Calculated properties

Crystal, Symmetry, System, Method, Remark, Result
pristine α-Al₂O₃(11̄02), -, "ordered monolayer of the sulfonic acid C6H6O3S (R-SO3H → RSO3* + H*, R = phenyl, H* on a surface anion), Γ = 2.74 molecules nm⁻², 2/cell", rev-vdW-DF2, this kind of calculation missed its lab check; such tilts were far too large, "average cant angle of the tails, measured from the surface normal 56 degrees"
"Zn₂SnO₄ (P₄₁₂₂), with 25% of Sn replaced by Ta (3.1 × 10^21 cm^-3)", -, "periodic dopants in the neutral charge state, lattice vectors of the r2SCAN-relaxed undoped host, spin-orbit effects omitted", TASK on r2SCAN geometries, "not checked against measurements; the band is ill-defined, so it's taken as rigid; the Fermi level is uncertain; dopant states pin the Fermi level, so the carrier count is an estimate", EF − EC 1.490 eV
bare 4H-SiC(11-20), -, "Hf atom (bonded to 4 N, and to C of the surface) of intact adsorbed Hf(NMe2)4, coverage 0.93 per nm²", PBEsol ΔSCF on r2SCAN+rVV10 geometries, "its lab check passed, but had no case like this; partly dissociated, with a bond stretched by over 18%; its calibration, in a metal, may not carry over; less sure, as electrons probably drifted into a level that the hole pulls down; less sure for a transition metal in a compound", "Hf 4f7/2 core-level binding energy (CLBE, from the surface's pre-adsorption vacuum level, aligned to one measured peak) 21.95 eV"
amorphous Ga-Zn oxide (Ga:Zn = 5:1), -, "Ga atom (with a share of the trapped electrons; neighbours O at 1.94, 1.96 and 1.98 Å; nearest metal Ga at 2.87 Å; 1.65 Å from the defect) at an O vacancy (charge 0; the missing O was bonded to 3 Ga; nearest metals Ga at 1.6 Å, Ga at 1.7 Å, Ga at 2.1 Å, Zn at 2.8 Å and Ga at 3.0 Å)", HSE06 on r2SCAN geometries, such values missed their lab check; a learned potential made the glass, ⁷¹Ga quadrupole coupling constant (C_Q) -30.8 MHz; asymmetry parameter of the nuclear quadrupole interaction 0.25
a-InZnO (In:Zn = 5:1), -, "In atom (bonded to 6 O at 2.08 to 2.40 Å), melt-quench model no. 3, without defects", r2SCAN, "such values missed their lab check, which had only other elements; a learned potential made the glass", C_Q(¹¹⁵In) -269 MHz; asymmetry parameter of the nuclear quadrupole interaction 0.80
CCCH₂CC(O)O on Ir(100), -, -, rev-vdW-DF2, -, "d_min(C–Ir), adsorbate C to surface Ir 2.03 Å; d_min(O–Ir), adsorbate O to surface Ir 2.09 Å; longest C-C bond length in the adsorbate 1.54 Å; C–H bond length in the adsorbate 1.10 Å; maximum C–O bond distance in the adsorbate 1.41 Å"
a-GaZnO (Ga:Zn = 2:1), -, "Ga atom (with a share of the trapped electrons; neighbours O at 1.86, 1.88 and 2.03 Å; nearest metal Ga at 2.39 Å; 1.89 Å from the defect) at an O vacancy (charge 0; the missing O was bonded to 3 Ga; nearest metals Ga at 1.4 Å, Ga at 1.9 Å, Ga at 2.7 Å, Zn at 3.2 Å and Ga at 3.5 Å)", r2SCAN, "such values missed their lab check; a learned potential made the glass; the sign means little, as η is near 1", ⁷¹Ga quadrupole coupling constant (C_Q) -31.1 MHz; asymmetry parameter of the nuclear quadrupole interaction 0.98
cubic BN, -, "boron antisite on the nitrogen site (B(N)), charge 0, spin 1, about Cs symmetry, nucleus: B with 3 N at 1.55 to 1.58 Å and 1 B at 1.59 Å, 1.59 Å from the atom with the most spin", DD-PBE0 on HSE06 geometries, the ground state is unsure, isotropic component of the boron-11 hyperfine interaction -5.88 MHz; dipolar hyperfine coupling T of ¹¹B (A∥ = a_iso + 2T) 2.36 MHz; e²qQ/h for ¹¹B -2.25 MHz; N↑ − N↓ in the atom's Voronoi cell 0.019 electrons
bare Ru(0001), -, "C atom (bonded to 3 H and C, and to Ru of the surface) of intact adsorbed Mo(NtBu)2(NMe2)2, coverage 0.63 per nm²", r2SCAN ΔSCF on r2SCAN+rVV10 geometries, "its lab check passed, but had no case like this; partly dissociated, with a bond stretched by over 18%", "C 1s core-level binding energy (CLBE, Fermi-level reference, aligned to one measured peak) 284.32 eV"
"initially bare α-quartz SiO2(0001), closed by siloxane bridges, after replacing 4.9 O per nm² by S", -, 1.44 nm² slab cell, r2SCAN+rVV10, from a provisional projection, "ICOHP(S-Si), mean for added S bonded to 2 Si -6.94 eV; average covalent bond order ICOBI between S and Si for newly added S bonded to 2 Si 0.90"
an O vacancy holding one H in amorphous In-Si-Zn oxide (In:Si:Zn = 3:1:2), -, -, DD-PBE0, "a learned potential made the glass; not checked against measurements; some of its traps are shallow in r2SCAN, and may ionise in a larger cell; at some sites another trap is over 1 eV lower", "σ of ε(+1/-1) over sites 0.22 eV; standard deviation over sites of the transition level ε(+1/-1), including any exothermic hop at each charge 0.19 eV"
elementary step Ti(CH₃)₂* → Ti(CH₃)* + CH₃* over Si/Ti-terminated C54-TiSi₂(131) with lattice axes ordered a < b < c, -, -, r2SCAN+rVV10//rev-vdW-DF2, the same calculation in rev-vdW-DF2 missed its lab check; the surface itself rearranges; no saddle was found on the path, "barrier along the proposed path, relative to the adsorbed reactant 1.07 eV"
clean Co(0001), -, "Cl atom (bonded to 3 Co of the surface) of the adsorbed product of the step SiCl4 → SiCl3* + Cl*, coverage 1.19 × 10¹⁴ cm⁻²", r2SCAN on r2SCAN+rVV10 geometries, the product may have lower forms, "Q_Bader of Cl (ground state) -0.54 e; net Bader charge of the core-ionized chlorine atom, core-hole charge included -0.04 e; ΔN_Bader of the adsorbate (core-hole state minus ground state, overestimates charge transfer) 0.57"
hexagonal CdS, P6₃mc, "B4 structure, tensile axis ∥ [101̄0], uniaxial stress state", r2SCAN, -, tensile stress (true) at 1% extension 0.49 GPa; tensile stress (true) at 2.5% extension 1.27 GPa; tensile stress (true) at 5% extension 2.60 GPa; tensile stress (true) at 7.5% extension 3.98 GPa; tensile stress (true) at 10% extension 5.35 GPa; tensile stress (true) at 12.5% extension 6.69 GPa
Cl substituting for Si at the coincidence interface of B20 CoSi(001) with TiN(001), -, "solute on the most open Si site, one per 0.77 nm², 4:9 cell match, 0° rotation, TiN strain -2.4% and -2.4%", r2SCAN, "not checked against measurements; an idealized interface, with no sites tried inside the TiN; r2SCAN probably overstates its magnetism; the host has moments that may be an artifact; the interface was relaxed in a higher electronic state", energy change on moving the solute from a substitutional site in bulk CoSi to the segregation site -2.98 eV
the reaction NH3* + Cl* → NH2* + HCl* on Al-terminated Ni2Al3(10-11), -, -, harmonic transition-state theory on rev-vdW-DF2, this method missed its lab check on barriers; a lower minimum lies just before the saddle, "log10 of the forward rate coefficient in s⁻¹ per surface site at 200 °C, for unit coverages of the reactants -3.6; log10 of the forward rate coefficient in s⁻¹ per surface site at 300 °C, for unit coverages of the reactants -0.9; log10 of the forward rate coefficient in s⁻¹ per surface site at 400 °C, for unit coverages of the reactants 1.1"